Computed values

orthorhombic MgPbS₂ (magnesium lead sulfide) in Pmc2₁, orthorhombic by SCAN -> effective mass of electrons 0.65 m0
rhombohedral Ge1 Hf1 O3 in R3m, rhombohedral by DFT-PBEsol -> effective mass of electrons 0.62 m0
rhombohedral HgZn₄Te₅ (mercury zinc telluride) in R3m, rhombohedral, +2% [0001] uniaxial strain, lateral dimensions fixed by DFT-PBEsol (remark: doubtful: the gap is so narrow that the bands may be inverted) -> effective mass of electrons 0.04 m0
triclinic C₈H₆I₄ in P1̄, triclinic by r²SCAN+D4 (remark: doubtful) -> effective mass of electrons 5.66 m0
monoclinic Ge4 Se3 Te1 in Pm, monoclinic, uniaxial strain ε = +0.8% along [010] by optPBE-vdW (remark: doubtful) -> effective mass of electrons 0.31 m0
tetragonal MgZn₇Te₈ (magnesium zinc telluride) in I4̄2m, tetragonal by DFT-r2SCAN -> effective mass of electrons 0.12 m0
rhombohedral InSc₃N₄ (indium scandium nitride) in R3m, rhombohedral by DFT-r2SCAN -> effective mass of electrons 0.32 m0
triclinic Y₄In₃GaO₁₂ (yttrium indium gallium oxide) in P1̄, triclinic by DFT-r2SCAN -> effective mass of electrons 0.41 m0
chalcopyrite AgGaS2 in I-42d by DFT-HSE06 -> effective mass of electrons 0.19 m0
MgCdHgTe3 in C2221 by DFT-r2SCAN -> effective mass of electrons 0.10 m0
trigonal B2 C8 Hg1 N8 in P3̄m1, trigonal, at p = 1.5 GPa by HLE16 -> effective mass of electrons 1.43 m0
PbBeZn2S4 in P3m1, on the lattice of PbBeZn2Se4 by DFT-HSE06 -> effective mass of electrons 1.07 m0
triclinic Br8 C8 O2 Te2 in P1̄, triclinic by r²SCAN+D3(BJ) -> effective mass of electrons 4.15 m0
orthorhombic K3 Nb1 Se2 Te2 in Fmm2, orthorhombic by DFT-PBEsol -> effective mass of electrons 0.93 m0
HZn2PO5 in P-1 by DFT-PBEsol -> effective mass of electrons 0.41 m0
monoclinic C₄H₃Cl₂NS in P2₁/c, monoclinic, at p = 6 GPa by DFT (LDA) -> effective mass of electrons 1.11 m0